DFT results

- Cr5S8 in C2/m, No. 12, neutral N in an interstitial position (N_i), 26-atom cell: r2SCAN (remark: not the ground state; doubtful: the result may owe much to the strain of another method's geometry) total spin magnetic moment of the cell 27 Bohr magnetons
- TiPtGa in P63/mmc, No. 194: HSEsol theoretical band-gap energy 0.00 eV
- Sr2ScBiO6 in R-3, (11-20) surface, 11.6 Å film: vdW-DF IP 5.85 eV
- Mn3Sn in P63/mmc, No. 194: PBEsol a-axis lattice constant 5.366 Å, lattice parameter c 4.247 Å, crystal density 8.891 g/cm³, mean nearest-neighbour distance 2.492 Å, shortest nearest-neighbor distance 2.427 Å
- Sn3S4Se2, neutral vacant Se site (Va_Se) in a sheet, 36-atom cell: optB86b-vdW (remark: doubtful) total spin magnetic moment of the cell 0.496 Bohr magnetons, largest single-site spin moment (m_max) 0.031 Bohr magnetons
- W, Ta on a lattice site (Ta_W), 1 in 32: PBEsol substitution energy -0.51 eV
- ordered NbW0.5Mo0.5 in F-43m, No. 216, neutral vacant Nb site (Va_Nb) (next to 4 Mo and 4 Nb), 32-atom cell: rMS-RPBEl density of states N(E) averaged over approximately EF ± 0.4 eV 0.740 states/eV per atom
- ordered Cd0.4Hg0.6Se0.4Te0.2S0.4 in Pm, No. 6: HSE06 theoretical band-gap energy 0.27 eV
- MgY2Sn9 in P4/mmm, No. 123: AM05 density of states N(E) averaged over approximately EF ± 0.4 eV 0.481 states/eV per atom
- PtAgCuAl3 in Pmm2, No. 25, Zn incorporated on the Cu sublattice (Zn_Cu), 1 in 4: r2SCAN a-axis lattice constant 4.161 Å, cell parameter along the b axis 4.167 Å, lattice parameter c 5.978 Å, average distance from the impurity site to the 8 nearest atoms 2.597 Å, change in average atomic volume 1.028 %
- Cd4HgZnTe6 in Cm, neutral H interstitial, 36-atom cell, from the pure elements: r2SCAN+rVV10 (remark: doubtful: it includes the strain energy of another functional's geometry) defect formation energy 1.56 eV
- Zr3MnAl3Si2 in P-62m, neutral Mn-on-Si antisite, 27-atom cell: MGGAC density of states N(E) averaged over approximately EF ± 0.4 eV 0.585 states/eV per atom
- CsAu2P in Cmcm, No. 63: BLYP (remark: doubtful: it includes the strain energy of another functional's geometry) E_form -0.57 eV per atom
- LaLu3O4Bi4S8 in I4mm, No. 107: r2SCAN+D3(BJ) crystal density 7.103 g/cm³, mean nearest-neighbour distance 2.451 Å, a-axis lattice constant 5.517 Å, lattice parameter c 27.96 Å, average distance from Lu to its 4 nearest neighbors 2.208 Å, average distance from La to its 4 nearest neighbors 2.388 Å
- Sc3Zn7Ga2 in C2/m, No. 12: LDA (remark: doubtful: it includes the strain energy of another functional's geometry) E_form -0.33 eV per atom
- LaAu3As2 in P-1, (100) surface, 8.4 Å film: PBEsol vacuum work function 3.74 eV